Computed values

a-SiO2 with a surface OH coverage of 4.1 per nm², reaction O-H* + AlMe2(OiPr) → O-AlMe2* + iPrOH (AlMe2(OiPr) = isopropoxodimethylaluminium) at a full inhibitor layer of bis(dimethylamino)dimethylsilane (bound by SiMe2(NMe2)2 + H* → SiC4H12N* + C2H7N; 2.1 per nm²), supercell area 1.45 nm², p_gas = 10 Pa
functional: transition-state theory on HSE06-D3(BJ)//r²SCAN+rVV10
remark: not checked against measurements; from a constrained structure, not a true saddle; one patch of a glass that a learned potential made; the slab has a lower form; the top may be a constrained point on the way into the layer; with estimated vibrations
Arrhenius activation energy of the reaction from the adsorbed state (250 °C): 0.67 eV
log10 of the rate constant of the reaction from the adsorbed state in s⁻¹ (250 °C): 6.6
log10 of the reverse rate constant in s⁻¹ (250 °C): 6.5
log10 of the reaction probability per collision (250 °C): -1.8